Crystal  Case  Method  Wiberg bond order from Sn to the ligand's carbonyl O  Sn–O(water) Wiberg bond order
[Sn(C5H7O2)(H2O)2]⁺ in aqueous solution  distorted seesaw, singlet, ligand bound by 2 carbonyl O; ligand, in any protonation state: acetylacetonate  ωB97M-V/SMD//B3LYP-D4 with no outer waters  0.46  0.23